Computed values

Q: What does BEEF-vdW give for In_Ru in CaNi2RuO6 in R3, #146 (1/4 substitution) (remark: doubtful)?
A: The density of states N(E) averaged over approximately EF ± 0.4 eV is 0.459 states/eV per atom, the near-EF spin polarization is -11.38 %, the total spin magnetic moment of the cell is 11.55 μB and the maximum atom-resolved spin moment is 1.527 μB.

Task: estimate the DFT-r2SCAN result for a 2D sheet of Hf3Se4Te2 in C2/m, #12 (1L nanosheet) (remark: doubtful: it includes the strain energy of another functional's geometry).
Answer: enthalpy of formation -1.34 eV/atom

Q: What does HSEsol give for Ca2IrAgC in P4/mmm, #123?
A: The density of states N(E) averaged over approximately EF ± 0.4 eV is 0.289 states/eV per atom.

Measurements on CuAlSe2 (chalcopyrite, I-42d) find a density of 4.7 g/cm³.
Q: What does DFT-r2SCAN give for CuAlSe2 (copper aluminum diselenide) in R3m, #160?
A: The length of lattice vector a is 3.974 angstrom, the unit-cell parameter c is 19.15 angstrom, the theoretical density is 4.725 g cm⁻³, the average nearest-neighbor distance is 2.364 angstrom and the separation of the closest pair of atoms is 2.297 angstrom.